Simulation summary

According to PBEsol, the (100) surface of FrCuO (Cmcm) (6.1 Å film) has a valence band maximum below the vacuum level of 2.01 eV.